crystal  space group  theory  remark  E_f [eV atom⁻¹]
HfTiP  P-62m, No. 189  PET-MAD-S 1.6 (machine-learned potential)  -  -1.18
Nb2CrCu  Fm-3m, No. 225  DFT (r2SCAN)  -  0.21
Ca4SSe3  P4/mmm, No. 123  DFT-PBEsol  -  -2.09
Ru2GeGa  P4/mmm, No. 123  DFT-PBEsol  -  -0.33
CaCuRuSi2  I-4m2, No. 119  DFT (r2SCAN)  -  -0.55
La4Pd2Zn3Ag3  Fmm2, No. 42  DFT-PBEsol  -  -0.46
Ga3AlN4  Pmm2  PET-OMat-S (machine-learned potential)  -  -0.75
CdGe2As2  R-3m  BEEF-vdW  -  0.05
CaCu4Cd  F-43m, No. 216  hybrid DFT (HSE06)  -  -0.14
MgPb2SnTe4  P2/m, No. 10  optB86b-vdW  doubtful: it includes the strain energy of another functional's geometry  -0.48
Ag3InGa2O6  C2/m, No. 12  DFT (LDA)  -  -1.46
Sc3IrIn2Al3  P-62m, No. 189  rSCAN  doubtful: it includes the strain energy of another functional's geometry  -0.73